Computed values

r2SCAN+SOC run on Au2CuIn (I-4m2), Hg substituting for In, 1 in 9 (remark: doubtful: it includes the strain energy of another functional's geometry) finished: ΔE_sub = 0.6 eV
GAM run on MnNiSe4 (No. 12) (remark: doubtful: it includes the strain energy of another functional's geometry) finished: ΔHf = 0.0 eV atom⁻¹
HSE run on Y6AsSe5 (No. 12), N incorporated on the Se sublattice (site 2 of 3), 1 in 15 finished: ΔE_sub = 0.9 eV
r2SCAN+D3(BJ)-ATM run on Mg4Sc3Ag (P4/mmm), Ti substituting for Sc (14-fold site), 1 in 12 (remark: doubtful: the cells may be in different spin or electronic states, so their differences needn't come from the stated change) finished: density of states within about 0.4 eV of the Fermi energy = 0.682 states/eV per atom
r²SCAN run on Ti6Sn2O (Fm-3m), neutral O vacancy, 36-atom cell finished: average nearest-neighbor outward relaxation at the defect site = -0.029 angstrom, largest atomic shift in the host crystal = 0.030 angstrom
LDA run on PbCd5S3Se3 (Cm), neutral Cd vacancy (site 3 of 5), 36-atom cell (remark: doubtful: the moment doesn't fit the electron count, so bands are partly filled on this k-mesh) finished: M_tot per cell = 1.516 μB, largest atomic spin magnetic moment = 0.263 μB
SCAN+rVV10 run on BaCuPS4 (100) surface (No. 82), 16.9 Å film finished: EA = 2.7 eV
Stillinger-Weber (force field) run on ordered Hg0.5Zn0.5S0.5Te0.5 (No. 8) finished: elastic-constant Debye temperature TD = 198.7 K
GGA-PBEsol run on CuMnZrS4 (No. 74), neutral Cu antisite on the Zr site, 28-atom cell finished: density of states within about 0.4 eV of the Fermi energy = 0.506 states/eV per atom, spin polarisation of the electronic states near the Fermi level = 2.97 %, M_tot per cell = 11.87 μB, largest atomic spin magnetic moment = 2.926 μB
r2SCAN+D3(BJ) run on sodium hexachlorozirconate (Na2ZrCl6) (No. 148), freestanding sheet, 4 layers finished: ionization potential = 8.4 eV
GGA-PBEsol run on Ag6Ni2RhAu3 (No. 65) finished: isotropic aggregate VP = 3.993 km/s, aggregate shear-wave velocity VS = 1.767 km/s, elastic-constant Debye temperature TD = 238.4 K
MACE-MPA-0 (machine-learned potential) run on NiAu5In4 (No. 12) (remark: without LO-TO splitting) finished: highest-frequency Γ mode without LO–TO splitting = 179 cm⁻¹
HSE run on Mg3La4Ge (110) surface (No. 123), 13.9 Å film finished: workfunction = 3.3 eV
HISS run on Mn3Fe2Co2 (R-3m) finished: calculated band gap = 0.0 eV
SCAN+rVV10 run on CaIrAl5Ga (No. 99) (remark: doubtful: it includes the strain energy of another functional's geometry) finished: CaIrGa6–CaIrAl6 mixing energy (P4/mmm endmembers as reference) = -82.73 meV per atom
LDA run on La3Ni4Si2 (010) surface (No. 12), 8.0 Å film finished: density of states within about 0.2 eV of the Fermi energy = 0.883 states/eV per atom
HISS+SOC run on LuAlSi (No. 63) finished: calculated band gap = 0.0 eV
PET-OMat-S (machine-learned potential) run on TiCoGe (No. 62) finished: lowest optical phonon frequency at Γ (imaginary shown as negative) = 90.33 cm⁻¹
vdW-DF2 run on HfCrSi (Pnma), (100) surface, 13.3 Å film finished: density of states within about 0.2 eV of the Fermi energy = 0.703 states/eV per atom, spin polarisation of the electronic states near the Fermi level = 1.73 %, largest atomic spin magnetic moment = 2.981 μB
r²SCAN run on Co3Ni2O8 (No. 12), neutral O vacancy defect (next to 3 Co), 26-atom cell (remark: doubtful) finished: density of states within about 0.4 eV of the Fermi energy = 0.452 states/eV per atom, spin polarisation of the electronic states near the Fermi level = 7.45 %, M_tot per cell = 10.24 μB, largest atomic spin magnetic moment = 1.591 μB
OFR2 run on KMgSbBr5Cl (No. 1) finished: ΔHf = -1.4 eV atom⁻¹
r2SCAN+rVV10+SOC run on MgTiPtPd (F-43m), neutral Pt-on-Pd antisite, 32-atom cell, from the pure elements (remark: doubtful: it includes the strain energy of another functional's geometry) finished: E_f = -0.4 eV
MACE-MPA-0 (machine-learned potential) run on TiVMoCo (F-43m) finished: lowest optical phonon frequency at Γ (imaginary shown as negative) = 159.6 cm⁻¹
HSE run on BiGaO3 (11-20) surface (No. 148), 10.3 Å film finished: calculated Eg^dir = 4.327 eV
HSE run on Nb3SiN (110) surface (No. 63), 12.5 Å film finished: workfunction = 3.7 eV
r²SCAN run on NbWMo4 (100) surface (No. 35), 6.3 Å film finished: average distance from each atom to its closest neighbor = 2.521 angstrom, slab thickness between the outermost nuclei = 4.822 angstrom, shortest nearest-neighbor distance = 2.460 angstrom
GGA-PBEsol run on LaScO3 (P21/m) (remark: doubtful) finished: orientationally averaged effective hole mass (harmonic average) = 2.203 m₀
LDA run on CuSn2 (No. 225), Pb incorporated on the Sn sublattice, 1 in 16 (remark: doubtful: it includes the strain energy of another functional's geometry) finished: ΔE_sub = 0.3 eV
rVV10 run on TaMo2ReSe8 (No. 25), neutral Mo vacancy defect (site 1 of 2), 24-atom cell, from the pure elements finished: E_f = 3.4 eV
r2SCAN+D3(BJ) run on IrIn2O6 (001) surface (No. 136), 14.7 Å film finished: calculated band gap = 0.0 eV
HSE run on MoN (P3m1), Nb substituting for Mo, 1 in 18 finished: ΔE_sub = -2.1 eV
r2SCAN+rVV10 run on ScNi3Ga2 (No. 194) finished: ΔHf = -0.6 eV atom⁻¹